DFT results

With r2SCAN, we obtain for Ru3CoCe2 (#166) a magnetization of 0.20 T and a spin polarization at E_F of -49 %.
Calculations on NiZrSc (#8) with r2SCAN yield a magnetization of 0.094 T and a spin polarization at E_F of 11 %.
Calculations on AlBe4Np2Si3 (#115) with r2SCAN yield a magnetization of 0.66 T and a spin polarization at E_F of 19 %.
Calculations on CrSrRbF6 (#74) with r²SCAN+U yield a magnetization of 0.24 T.
Calculations on RhFe5 (#123) with r2SCAN yield a magnetization of 2.35 T and a spin polarization at E_F of -52 %.
Calculations on NpIn2Br6 (#14) with r²SCAN+U yield a magnetization of 0.11 T.
With r2SCAN, we obtain for Fe3Pt (I4/mmm) a magnetization of 2.07 T and a spin polarization at E_F of -60 %. Experimentally, Fe3Pt (Cu3Au (L1_2) type, ordered, Pm-3m) has a saturation moment per atom of 2.2 μB (extrapolated to 0 K, magnetization).
With r²SCAN+U+rVV10, we obtain for PaMnBr6 (#148) a magnetization of 0.28 T.
Calculations on VP3O9 (P212121) with r²SCAN+U yield a magnetization of 0.15 T.
With r2SCAN, we obtain for Rb2AlPu3O12 (R-3m) a magnetization of 0.20 T.
With r2SCAN, we obtain for In2PtSr8 (#12) a magnetization of 0.015 T and a spin polarization at E_F of 10 %.
With r²SCAN+rVV10, we obtain for U2TlCs3Te6 (#12) a magnetization of 0.094 T and a spin polarization at E_F of 100 %.
With r²SCAN+U, we obtain for CsNpO2(CO3) (P63/mmc) a magnetization of 0.17 T.
With r2SCAN, we obtain for Ga4Co5W (#123) a magnetization of 0.006 T and a spin polarization at E_F of 6 %.
With r2SCAN, we obtain for PtFe (#141) a magnetization of 1.50 T and a spin polarization at E_F of -63 %. As measured, PtFe (L1_0, P4/mmm) has a saturation magnetisation of 1.433 T.
With r2SCAN, we obtain for IrZrSc3 (#12) a magnetization of 0.042 T and a spin polarization at E_F of 14 %.